First-principles data

| compound | space group | system | method | vacuum work function [eV] |
|---|---|---|---|---|
| ScZr₃Os₄ | No. 229 | (211) surface | DFT (PBEsol) | 3.37 |
| Pd₅Zn₂In₂ | No. 164 | (112̄0) surface | DFT (r2SCAN) | 4.60 |
| Hf2TiPt3Zn3 | Cmcm | (130) surface | DFT (PBEsol) | 4.29 |
| Ti3O | R-3c | (0001) surface | DFT (r2SCAN) | 4.42 |
| Sc3Hf2TaB12 | P6/mmm | (0001) surface | DFT (r2SCAN) | 3.25 |
| Os₅Al₃ | No. 123 | (104) surface | DFT (r2SCAN) | 4.99 |
| silver(II) oxide (AgO) | No. 84 | (100) surface | DFT (r2SCAN) | 5.68 |
| Sc₂Sb₃Te | No. 99 | (110) surface | DFT (r2SCAN) | 4.57 |
| La₃RuN₅ | No. 140 | (101) surface | r2SCAN+rVV10 | 3.05 |
| TiVC₂ | No. 59 | (102) surface | DFT (PBEsol) | 4.12 |
| CrB-type scandium monosilicide | - | (101) surface | DFT (r2SCAN) | 4.06 |
| Hf₃CoRh₂Bi₃ | No. 119 | (116) surface, without spin polarization | DFT (r2SCAN) | 4.00 |